{"compound": "α-cristobalite SiO2(101) with 4.9 single silanols per nm²", "system": "intact adsorbed ZnCl2, coverage 0.61 per nm²", "method": "r2SCAN on r2SCAN+rVV10 geometries", "adsorbate-induced VL shift vs. the surface before adsorption [eV]": 0.59}
{"compound": "a-HfO2 with OH coverage of 6.7 nm⁻²", "system": "reacted Hf(NMe2)4 (turned into C8H25HfN4 (with H from the slab, on Hf and O)), coverage = 0.84/nm2", "method": "r2SCAN on r2SCAN+rVV10 geometries", "remark": "one small patch, and a learned potential made the glass; other products may be lower", "adsorbate-induced VL shift vs. the surface before adsorption [eV]": -0.42}